DFT results

Ag$_3$O$_4$, film, in (010) orientation,, ca. 9 Å thick, outermost oxygen exchanged for nitrogen / DFT-LDA / vacuum work function: 5.87 eV
PtCu$_3$ (100) [I4/mmm], slab thickness = 5.6 Å / r2SCAN+SOC / vacuum work function: 4.91 eV
Zr$_2$Ni$_4$GaSb (10$\bar{1}$0) [P$\bar{3}$m1], slab thickness = 10.7 Å / HSE06 hybrid DFT / vacuum work function: 3.48 eV
Fe4Pt2Pd3 [C2/m], (100) surface, 8.0 Å film / DFT-LDA / vacuum work function: 4.94 eV
La$_2$PtPd, film, in (11$\bar{2}$0) orientation,, roughly 8 Å in thickness, a {110} face of the cubic parent, outermost lanthanum substituted with gadolinium / r2SCAN meta-GGA / vacuum work function: 3.54 eV
MgGa$_2$ (110) [I4/mmm], slab thickness = 10.7 Å / r2SCAN+SOC / vacuum work function: 3.78 eV
WCr$_3$, film, in (110) orientation,, ca. 8 Å thick, outermost chromium exchanged for molybdenum / DFT-LDA / vacuum work function: 5.22 eV
Hf2ZnC [P63/mmc], (10-10) surface, 11.2 Å film / r2SCAN meta-GGA / vacuum work function: 3.89 eV
Ru$_5$Rh (10$\bar{1}$0) [R32], slab thickness = 4.0 Å / HISS / vacuum work function: 4.06 eV
Mg$_5$Rh$_6$Te (010) [Cmmm], slab thickness = 6.6 Å / r2SCAN meta-GGA / vacuum work function: 4.28 eV
NiCu$_5$Al$_4$ (010) [Cm], slab thickness = 8.1 Å / DFT (PBEsol) / vacuum work function: 4.71 eV
Hf$_2$ZrTaSi$_2$ (110) [Fmm2], slab thickness = 8.9 Å / r2SCAN meta-GGA / vacuum work function: 3.62 eV
ScGe$_2$ (100) [Cmcm], slab thickness = 7.7 Å / HSE06 hybrid DFT / vacuum work function: 3.22 eV
BaCu$_2$Al (10$\bar{1}$0) [R$\bar{3}$m], slab thickness = 6.2 Å / DFT (PBEsol) / vacuum work function: 3.08 eV
Fe2Co3 [R-3m], (10-11) surface, 8.5 Å film / DFT (PBEsol) (remark: not the ground state) / vacuum work function: 4.62 eV
ScPtIn$_2$ (001) [Cmcm], slab thickness = 11.4 Å / DFT (PBEsol) / vacuum work function: 4.02 eV
Y$_3$Cu$_2$Zn$_4$, film, in (001) orientation,, thickness ≈ 8 Å, indices referred to the ordered cell / HSE06 hybrid DFT / vacuum work function: 3.53 eV
CaMgSb$_2$, film, in (100) orientation,, t$_{film}$ ≈ 9 Å, surface ∥ parent {100}_tet, Li replacing the outermost Mg / HSE06 hybrid DFT (remark: doubtful: this k-mesh is coarse for a metal) / vacuum work function: 3.95 eV
Ti6C5O [C2/m], (010) surface, 4.5 Å film / r2SCAN meta-GGA / vacuum work function: 4.01 eV
TiVSn [I4/mmm], (001) surface, 14.3 Å film / DFT (PBEsol) / vacuum work function: 4.11 eV
BaInSb [Pnma], (001) surface, 9.9 Å film / HSE06 hybrid DFT / vacuum work function: 3.29 eV
B2 HfRu (110), slab thickness = 18.1 Å / r2SCAN meta-GGA / vacuum work function: 4.34 eV
MgHfPt$_2$Sb$_2$ (110) [I$\bar{4}$2d], slab thickness = 8.9 Å / SCAN+rVV10 / vacuum work function: 4.29 eV
Pd4Au3 [Immm], (001) surface, 9.9 Å film / BEEF-vdW / vacuum work function: 5.03 eV